bare Ge(100), with buckled dimers (p(2×2)), surface Ge atom (bonded to 3 Ge, and to Cl of the adsorbate; 0.5 Å below the adsorbate-free surface's top heavy atom) beside reacted SiH3Cl (split into SiH3 (on Ge) and Cl (on Ge)), coverage 0.78 per nm² by PBEsol ΔSCF on r2SCAN+rVV10 geometries (remark: its lab check passed, but had no case like this; a 3p hole stands in for the 3d one; other products may be lower) -> core-level Ge 3d5/2 binding energy (from the vacuum level of the adsorbate-free surface, calibrated to one measured line) 34.23 eV, core-level Ge 3d5/2 binding-energy shift (relative to the substrate's own line) 0.41 eV